First-principles data

ordered Ge1.5Si1.5N4 in Imm2, no. 44 by optB88-vdW -> calculated VBM–CBM gap 1.91 eV